* hexagonal GaN, complex of substitutional fluorine on the nitrogen site and substitutional manganese on the gallium site, charge -1, spin 5/2, about C1 symmetry, nucleus: Ga with 3 N at 1.96 to 2.03 Å and 1 F at 2.13 Å, 3.17 Å from the atom with the most spin: DD-PBE0 on HSE06 geometries CQ(⁶⁹Ga) 23.7 MHz, atomic spin population (Voronoi partitioning) 0.030 electrons